Calculated properties

Q: What does r2SCAN+rVV10 give for K2MgBr2Cl2 in I4/mmm?
A: The computed lowest direct bandgap is 5.29 eV.

Q: What does GW (G0W0 from r2SCAN) give for Lu2S3 in R-3c?
A: The computed lowest direct bandgap is 4.43 eV, the QP renormalization factor Z_VBM is 0.78, the spectral weight of the quasiparticle peak at the CBM is 0.80, the computed Eg (with SOC) is 4.03 eV and the computed minimum direct band gap with spin-orbit coupling is 4.39 eV.
Measurements on Lu2S3 (R-3c) find a band gap of 3.18 eV (corundum).

Q: What does hybrid DFT (HSE06) give for C16H13N3O in Pc?
A: The computed lowest direct bandgap is 3.46 eV and the computed Eg (with SOC) is 3.41 eV.

Task: estimate the hybrid DFT (HSE06) result for quadruple perovskite CaCu3Mn4O12 in Im-3.
Answer: computed lowest direct bandgap 2.08 eV

Q: What does hybrid DFT (HSE06) give for FrSr2AtO6 in R3?
A: The computed lowest direct bandgap is 2.87 eV, the computed Eg (with SOC) is 2.82 eV and the computed minimum direct band gap with spin-orbit coupling is 2.91 eV.

Task: estimate the hybrid DFT (HSE06) result for C34H28O16 in P-1.
Answer: computed lowest direct bandgap 1.63 eV and computed Eg (with SOC) 1.63 eV

Task: estimate the DFT (r2SCAN) result for Na3Sc3RuO8 in R-3m.
Answer: computed lowest direct bandgap 0.60 eV

Task: estimate the r2SCAN+U+rVV10 result for Sn2VBr6 in P21/c.
Answer: computed lowest direct bandgap 2.02 eV and computed Eg (with SOC) 1.91 eV